Simulation summary

r2SCAN+rVV10 predicts that Cd2AsSe4F (P1) has an atomic volume of 26.2 A^3/atom.
r²SCAN predicts that Pd10In7 (Cm) has a bulk modulus K of 130 GPa.
HSE gives AuHfTiO5 (P-1, no. 2) a calculated band gap of 1.42 eV.
r²SCAN gives Fe9Ga7 (Cmmm, no. 65) an atomic volume of 12.8 A^3/atom.